DFT-LDA run on GeC3O8 [C2] finished: electron band mass = 0.90 m_0
r2SCAN meta-GGA run on monoclinic LaLuSi2O7 [C2], shear strain of +2.25% between the [100] and [010] directions finished: average nearest-neighbour interatomic distance = 1.745 Å, shortest O–neighbor distance in the first coordination shell = 1.618 Å, longest O bond length in the first coordination shell = 1.665 Å
DFT (PBEsol) run on trigonal Sb2AlP2As [P3m1] (remark: doubtful: it includes the strain energy of another functional's geometry) finished: E_form = 0.04 eV/atom
r2SCAN meta-GGA run on cuprite (cuprous oxide) finished: bulk modulus K = 128 GPa; vs experimental value: bulk modulus = 105.7 GPa (Cu2O type, 293 K, adiabatic, Hill average from single-crystal elastic constants, ultrasonic pulse)
HSE06 hybrid DFT run on ZrSn3S8, sheet, +2.4% biaxial strain in its plane finished: VBM depth below vacuum = 7.43 eV
DFT (PBEsol) run on Hg-1223 (HgBa2Ca2Cu3O8), uniaxial strain ∥ [100]: +2.4% finished: energy difference ΔE with respect to the unstrained lattice = 3.614 meV per atom, uniaxial tensile stress (negative in compression) = 3.468 GPa
rSCAN run on rock salt titanium carbide [Fm-3m] finished: N(E) within ~0.2 eV of E_F = 0.128 states/eV per atom
DFT-LDA run on monoclinic B2NP [C2/m], pressurized to 0.5 GPa finished: calculated smallest valence-to-conduction band gap at the same k-point = 0.913 eV